{"compound": "In5P2As3", "space_group": "Imm2, #44", "method": "PBEsol", "elastic Debye temperature [K]": 257.2}
{"compound": "Y2AlGaO6", "space_group": "P21/c, #14", "method": "MACE-MPA-0+D3(BJ) (machine-learned potential)", "bulk modulus [GPa]": 193}
{"compound": "Ag2HgSiSTe3", "space_group": "Cm", "method": "r²SCAN+SOC", "formation energy [eV per atom]": -0.21}
{"compound": "stannite-type Cu2MgSnSe4", "method": "r2SCAN", "volume [Å³ per atom]": 24.0}
{"compound": "RbBaSb", "space_group": "P63/mmc", "method": "PBEsol", "elastic constant C44 [GPa]": 12.60, "Poisson's ratio (Hill average)": 0.303, "longitudinal speed of sound in a polycrystal [km/s]": 2.708, "transverse speed of sound in a polycrystal [km/s]": 1.439, "elastic Debye temperature [K]": 140.5}
{"compound": "GeGaAsSe", "space_group": "P3m1, #156", "method": "rev-vdW-DF2", "formation energy [eV per atom]": -0.28}
{"compound": "Sc2HfInC", "space_group": "P4/mmm", "method": "HISS+SOC", "remark": "without LO-TO splitting", "highest zone-center phonon frequency [cm⁻¹]": 567}
{"compound": "CsNa2TlCl4", "space_group": "P2/m", "method": "PET-OMat-S (machine-learned potential)", "formation energy [eV per atom]": -1.76}
{"compound": "LiZnH3", "space_group": "R-3c, #167", "method": "HSE06", "volume [Å³ per atom]": 9.6}
{"compound": "RbScF2BrCl", "space_group": "I4/mmm", "method": "BEEF-vdW", "energy of mixing from RbScF2Cl2 and RbScF2Br2 in the P4/mmm structure [meV/atom]": 4.371}
{"compound": "TlSnI3", "space_group": "R-3, #148", "method": "rVV10", "lowest optical phonon at the zone centre (negative if imaginary) [cm⁻¹]": 17.01}
{"compound": "NbAgCu4", "space_group": "F-43m, #216", "system": "fixed NbRuCu4 cell", "method": "rSCAN", "density of states within about 0.2 eV of the Fermi level [states/eV per atom]": 0.440}